Computed values

m-O₂Zr, N_O, 4e site, 3×Zr + 1×O coordination, d_avg = 2.21 Å, μ_i = μ_i(pure element)
functional: HSE06
remark: not checked against measurements
E_form at the VBM (q = 0): 5.57 eV
E_form at the VBM (q = -1): 7.63 eV

Hf in place of one Ru atom 3.9 Å below the stepped Ru(10-15) surface
functional: rev-vdW-DF2
height of the hafnium atom over the uppermost atoms of the pristine surface: -3.82 Å
off-centre displacement of the hafnium atom: 0.07 Å
nearest Hf–Ru separation: 2.68 Å
Bader charge of the hafnium atom: 1.43 e
maximum atomic displacement d_max in the host: 0.14 Å

B substituting for one Si atom at a depth of 4.6 Å in Si/Ti-terminated C54-TiSi₂(131), crystal axes a, b, c in order of increasing length
functional: rev-vdW-DF2
remark: this method missed its lab check on pure metals
formation energy of substitutional B at the Si site relative to BH₃(g) − 3/2 H₂(g) and Si(s): 0.59 eV

the reaction Al(CH3)3* → Al(CH3)2* + CH3* on Al/Ni-terminated NiAl(110) precovered with 8.5 CO per nm², 0.94 nm² cell
functional: RPBE//rev-vdW-DF2
remark: the barrier may be far too high, as the top wasn't joined to the reactant; any barrier to entering the layer is left out; no saddle, as the path falls straight to the products
apparent activation energy along the proposed path, relative to the reactant in the gas phase: 1.52 eV

the gas-phase dissociative ionization e⁻ + Zr(MeCp)(OMe) → Zr(MeCp)⁺ + OCH3 + 2 e⁻
functional: B2GP-PLYP-D3(BJ)//ωB97X-D3(BJ)
remark: not checked against measurements
thermochemical threshold E_th(0 K): 10.63 eV

clean W(110), C atom (bonded to O and Ru, and to 3 W of the surface; one of 3 alike) of intact adsorbed tricarbonyl(2,3-dimethylbutadiene)ruthenium, adsorbate coverage of 0.88 per nm²
functional: PBEsol ΔSCF on r2SCAN+rVV10 geometries
remark: its lab check passed, but had no case like this; at best metastable, as a reacted form is lower
carbon 1s electron binding energy below the Fermi level after calibration against a single experimental peak: 285.01 eV

added hydrogen atom in amorphous Ti₆₀Ni₄₀, mean across supercells, equilibrium occupancy θ = 0.5 at the most stable site, ideal H₂ gas
functional: r²SCAN
remark: this method missed its lab check on diffusion barriers; a learned potential made the glass
log₁₀[p_gas(25 °C)/bar]: -18.5
log₁₀[p_gas(100 °C)/bar]: -13.4
log₁₀[p_gas(400 °C)/bar]: -4.2

In₂O₃ in the amorphous phase, In atom (bonded to 6 O; 3.64 Å from the defect) at interstitial H (charge -1; as H on metal; nearest metals In at 1.9 Å, In at 2.0 Å, In at 2.9 Å, In at 3.0 Å and In at 3.2 Å)
functional: LAK on r2SCAN geometries
remark: such values missed their lab check, which had only other elements; a learned potential made the glass; usually not the lowest form at this charge; the sign means little, as η is near 1
¹¹⁵In quadrupolar coupling constant C_Q: 194 MHz

w-AlN, V_N-Ge_Al complex, charge 0, atom: Al with 3 N at 1.89 to 1.91 Å, 1.8 Å from the defect
functional: HSE06 ΔSCF on r2SCAN geometries
remark: such values missed their lab check, which had only other elements
ΔE_B(Al 2p) relative to the perfect crystal: -0.13 eV

gas-phase reaction HfI3 → HfI2 + I
functional: a collision-limit estimate on ωB97M-V//PBE0-D3(BJ)
remark: not checked against measurements; spin-contaminated
log10 of the upper limit to the high-pressure-limit rate constant (s⁻¹) at 200 °C: -20.8
log10 of the upper limit to the high-pressure-limit rate constant (s⁻¹) at 300 °C: -14.5
log10 of the upper limit to the high-pressure-limit rate constant (s⁻¹) at 400 °C: -10.0

amorphous In-Ga-Zn oxide (In:Ga:Zn = 1:3:6), O atom (bonded to 4 Zn at 1.97 to 2.04 Å), defect-free, quenched sample 1
functional: r²SCAN
remark: such values missed their lab check; a learned potential made the glass
¹⁷O quadrupolar coupling constant C_Q: 3.73 MHz
quadrupole asymmetry parameter η: 0.27

gaseous (hexafluoroacetylacetonato)(vinyltrimethylsilane)copper (Cu(hfac)(vtms)), F atom (bonded to C; one of 6 alike), isolated molecule
functional: HSE06 ΔSCF on r2SCAN+rVV10 geometries
remark: its lab check passed, but lacked some of these elements
fluorine 1s ionisation energy referred to the vacuum level and calibrated against one measured line: 693.91 eV
F 1s binding energy minus that of F bonded to H in gaseous HF: -0.40 eV

Mo(110) surface with a 1/2 ML (2×1) oxygen overlayer in threefold sites, surface Mo atom (bonded to O and 10 Mo, and to N of the adsorbate; 1.0 Å below the adsorbate-free surface's top heavy atom) beside intact adsorbed HNMe2, adsorbate coverage of 0.89 per nm²
functional: RPBE ΔSCF on r2SCAN+rVV10 geometries
remark: its lab check passed, but had no case like this
molybdenum 3d5/2 electron binding energy below the Fermi level after calibration against a single experimental peak: 228.12 eV
Mo 3d5/2 BE shift from the substrate signal: 0.22 eV

p(2×2) asymmetric-dimer reconstruction of clean Si(100), adsorbed product of the step HfCp(NMe2)3 → Hf(C5H5)(NMe2)2* + NMe2*, adsorbate coverage of 0.85 per nm²
functional: r2SCAN on r2SCAN+rVV10 geometries
remark: the product may have lower forms
vacuum-level shift upon adsorption (vs. the adsorbate-free surface): -1.64 eV

4H-CSi, Oᵢ
functional: r2SCAN with HSE06 band edges
remark: a further charge may be stable; a lower state may be missing
upper limit of the stable charge-state range: 0.00 e
minimum stable charge state: -2 e

β-Si3N4(0001) with 6.0 OH and 6.0 NH per nm², bis(ethylcyclopentadienyl)ruthenium adsorbed on a full inhibitor layer of bis(dimethylamino)dimethylsilane (bound by SiMe2(NMe2)2 + H* → SiC4H12N* + C2H7N; 2.0 per nm²), less one molecule per cell,, 1.50 nm² cell
functional: optB88-vdW//r2SCAN+rVV10
remark: not checked against measurements; the slab has a lower form
adsorption energy for molecular (undissociated) adsorption, negative if favourable: -1.42 eV